Computed values

MS0 gives a sheet of Li2SeI6 in R-3 (2 layers) an electron affinity of 4.44 eV.
r2SCAN meta-GGA predicts that an AgCuO2(010) slab in #14 (6.5 Å film) has an electron affinity of 5.14 eV.
r2SCAN meta-GGA predicts that a Sr2SnS3(100) slab in #15 (12.6 Å film) has an electron affinity of 1.54 eV.
DFT (PBEsol) gives the (010) surface of BaScCuSe3 in P21/m (8.0 Å film) an electron affinity of 3.23 eV.
HSE06 hybrid DFT gives a slab cut parallel to the (10-10) plane of Rb2O (about 14 Å thick, with Cs for the outermost Rb) an electron affinity of 1.25 eV.
r²SCAN+D3(BJ) gives a free-standing 2D crystal of MoSTe in #59 (1 layer) an electron affinity of 4.04 eV.
HSEsol gives a BaMg2S3(010) slab in #71 (7.7 Å film) an electron affinity of 2.67 eV.
MS-PBEl gives a SnTe2(0001) slab in #164 (5.7 Å film) an electron affinity of 5.38 eV.
HISS predicts that a Mg2Zn3S4Se(010) slab in #44 (7.8 Å film) has an electron affinity of 3.13 eV.
HSEsol+SOC gives a Rb2TeCl2Br4(101) slab in #87 (18.3 Å film) an electron affinity of 3.79 eV.
HSE03 gives a RbAgF2(10-10) slab in #166 (5.9 Å film) an electron affinity of 2.96 eV.
TM predicts that a PbSnSSe(010) slab in #11 (6.3 Å film) has an electron affinity of 3.82 eV.
DFT (PBEsol) predicts that a MgAg2SiSSe3(010) slab in #8 (4.1 Å film) has an electron affinity of 3.45 eV.
DFT (PBEsol) gives a Sn2Te5(010) slab in #12 (6.4 Å film) an electron affinity of 4.27 eV.
HLE17 gives a BiNbO4(110) slab in #36 (3.8 Å film) an electron affinity of 5.22 eV.
r²SCAN+D3(BJ) predicts that a free-standing 2D crystal of PdPS in #60 (1 layer) has an electron affinity of 4.53 eV.
HISS predicts that a Cd2Zn2S3Se(11-20) slab in #160 (10.0 Å film) has an electron affinity of 3.70 eV.
DFT-LDA predicts that the (100) surface of BiAs3Se6 in P21/m (21.9 Å film) has an electron affinity of 5.08 eV.
r2SCAN meta-GGA predicts that a Be2SeTe(110) slab in #122 (7.6 Å film) has an electron affinity of 3.29 eV.
r2SCAN meta-GGA gives the (10-10) surface of InAl2P2As in P63mc (10.4 Å film) an electron affinity of 3.84 eV.
DFT (PBEsol) gives neutral C on the N site (site 2 of 2) in a sheet of ZnB2C8N8 (19-atom cell) (remark: doubtful) an electron affinity of 9.05 eV.
TM predicts that a slab cut parallel to the (100) plane of BaZnTiSe4 (about 12 Å thick (on the ordered crystal's own axes)) has an electron affinity of 4.07 eV.
HSE06 hybrid DFT gives a Sr4Sb2O(100) slab in #107 (4.9 Å film) an electron affinity of 1.57 eV.
HSE12 gives a slab cut parallel to the (110) plane of CsH2N (about 10 Å thick (on the ordered crystal's own axes), with Li for the outermost H) an electron affinity of 0.97 eV.